Calculated properties

HSE06+rVV10 on r2SCAN+rVV10 geometries gives one Sc atom on free-standing monolayer 1H-WSe2 with two Se vacancies, one in each face and as close as they can be (remark: not checked against measurements) a barrier to pass through the sheet from where it lands of 2.43 eV. RPBE on r2SCAN+rVV10 geometries predicts that one iridium atom on an unsupported 1H-MoS2 monolayer with a pair of sulfur vacancies stacked directly above one another in the two faces (remark: not checked against measurements; leaving the opening costs more) has a barrier to pass through the sheet from where it lands of 2.16 eV. r2SCAN+rVV10 predicts that single Mo atom on unsupported single-vacancy (SV) graphene, one C removed and the 3 vacancy-edge atoms exchanged for N (remark: not checked against measurements; leaving the opening costs more) has a barrier to pass through the sheet from where it lands of 2.60 eV. rev-vdW-DF2 on r2SCAN+rVV10 geometries gives one titanium atom on an unsupported 1T-HfS2 monolayer with two sulfur vacancies, one on each side, at the closest possible distance (remark: not checked against measurements; the highest hop lies on one face, not in the crossing) a barrier to pass through the sheet from where it lands of 2.03 eV. RPBE on r2SCAN+rVV10 geometries predicts that one Ta atom on free-standing monolayer h-BN with a single B vacancy, at 6% biaxial tension (remark: not checked against measurements) has a barrier to pass through the sheet from where it lands of 0.08 eV. RPBE on r2SCAN+rVV10 geometries predicts that Cd single atom on pristine 1H-phase MoSe2 monolayer, free-standing (remark: not checked against measurements) has a barrier to pass through the sheet from where it lands of 6.04 eV. r2SCAN+rVV10 predicts that one Y atom on free-standing pristine monolayer 1T-PtSe2 (remark: not checked against measurements; may not be converged; a trap on the path costs more to leave) has a barrier to pass through the sheet from where it lands of 0.85 eV. r2SCAN+rVV10 gives W adatom on free-standing tetravacancy graphene (missing one C and its 3 nearest neighbours) (remark: not checked against measurements; the atom falls into the opening, which then holds it; a hop in from further out wasn't calculated; leaving the opening costs more) a barrier to pass through the sheet from where it lands of 0.00 eV. RPBE on r2SCAN+rVV10 geometries gives one Al atom adsorbed on a freestanding 1H-MoS2 monolayer bearing one upper-surface V_S, at 6% biaxial tension (remark: not checked against measurements; from below, a trap on the path costs more to leave; assumes that the spin changes freely) a barrier to pass through the sheet from where it lands (from above) of 2.56 eV and a barrier to pass through the sheet from where it lands (from below) of 1.59 eV. RPBE on r2SCAN+rVV10 geometries gives one Sb adatom on free-standing 1L 1H-MoS2 with one substitutional Nb (Nb_Mo) (remark: not checked against measurements; assumes that the spin changes freely) a barrier to pass through the sheet from where it lands of 6.85 eV. rev-vdW-DF2 on r2SCAN+rVV10 geometries predicts that one Bi atom on defect-free freestanding single-layer InSe (remark: not checked against measurements; assumes that the spin changes freely) has a barrier to pass through the sheet from where it lands of 1.31 eV. r2SCAN+rVV10 gives single Hf atom on S-deficient freestanding monolayer 1T-SnS2, one S atom removed from the top surface (remark: not checked against measurements; may not be converged; a trap on the path costs more to leave; from below, a trap on the path costs more to leave; the highest hop lies on one face, not in the crossing) a barrier to pass through the sheet from where it lands (from above) of 0.68 eV and a barrier to pass through the sheet from where it lands (from below) of 1.58 eV. HSE06+rVV10 on r2SCAN+rVV10 geometries gives Pt adatom on freestanding pristine h-BN monolayer, biaxially stretched by 2% (remark: not checked against measurements) a barrier to pass through the sheet from where it lands of 5.99 eV. rev-vdW-DF2 on r2SCAN+rVV10 geometries predicts that Ni single atom on freestanding graphene with a one-hexagon pore whose 6 edge atoms are singly passivated by F (remark: not checked against measurements; a trap on the path costs more to leave) has a barrier to pass through the sheet from where it lands of 1.18 eV. r2SCAN+rVV10 gives one Co atom on free-standing monolayer 1T-ZrS2 with one S vacancy in the upper face (remark: not checked against measurements; assumes that the spin changes freely) a barrier to pass through the sheet from where it lands (from above) of 1.35 eV and a barrier to pass through the sheet from where it lands (from below) of 2.20 eV. r2SCAN+rVV10 predicts that one Cu adatom on freestanding perfect 1H-WSe2 monolayer with the in-plane lattice expanded by 6% biaxially (remark: not checked against measurements) has a barrier to pass through the sheet from where it lands of 0.68 eV.